According to PBEsol on HSE06 geometries, Be on Si's site next to Sc on Si's site in 4H-SiC (space group P63mc) (4H polytype, charge -2, spin 1/2, on the hexagonal site of Si and the quasi-cubic site of Si, about Cs symmetry, nucleus: C with 4 Si at 1.86 to 1.91 Å, 2.81 Å from the atom with the most spin, mean of 2 alike) has an isotropic ¹³C hyperfine coupling a of 13.1 MHz, an axial ¹³C hyperfine coupling b (A∥ = a + 2b) of 4.90 MHz and a net spin on the atom (in its Voronoi cell) of 0.045 electrons.
According to PBEsol on HSE06 geometries, Ag_C in cubic diamond (C) (charge 0, spin 3/2, about Td symmetry, nucleus: C with 4 C at 1.52 to 1.55 Å, 3.93 Å from the atom with the most spin, mean of 12 alike) has an isotropic ¹³C hyperfine coupling a of 11.0 MHz, an axial ¹³C hyperfine coupling b (A∥ = a + 2b) of 1.45 MHz and a net spin on the atom (in its Voronoi cell) of 0.034 electrons.